Computed values

We ran HSE12 on PuGe [Pnma] (+1.5% isotropic strain within the (100) plane) and found that its theoretical band gap E$_g$ is 0.00 eV.